trigonal ordered Hf₀.₅Ti₀.₅As (P3̄m1, #164) was studied in r2SCAN meta-GGA, where its volume-specific absorption cross-section σ_abs/V of a small sphere in H₂O (400–700 nm) equals 15 μm²/μm³ and its volume-specific absorption cross-section σ_abs/V of a small sphere in H₂O (700–1350 nm) equals 7.4 μm²/μm³.
tetragonal MgCrIr₂ (P4/mmm, #123) was studied in r2SCAN meta-GGA, where its Cr 3d electron count per atom (filled states) equals 4.9, its DOS-weighted average of E − E_F over occupied Cr 3d states equals -2.64 eV, its Ir 5d electron count per atom (filled states) equals 8.2 and its DOS-weighted average of E − E_F over occupied Ir 5d states equals -3.23 eV.